Computed values

* Cs2Gd6N2Te7 (C2/m): r²SCAN+rVV10 CBM effective mass 0.54 m_0
* SnO (P2₁2₁2₁, no. 19): r2SCAN CBM effective mass 0.39 m_0
* NaMoCl₆ (P4₂/m, no. 84): r²SCAN+U+rVV10 CBM effective mass 4.30 m_0
* C₂H₈NO₂P (P2₁/c, no. 14): r²SCAN+rVV10 CBM effective mass 0.89 m_0
* Rb₂CaEuP₂ (P4̄m2, no. 115): r²SCAN+rVV10 CBM effective mass 0.46 m_0
* NiV₂S₄ (C2/m, no. 12): HSE06 CBM effective mass 2.20 m_0
* BaNpTaO₆ (P3̄1c, no. 163): r2SCAN CBM effective mass 5.80 m_0
* Mn2F7 (C2/c): r²SCAN+U+rVV10 CBM effective mass 0.94 m_0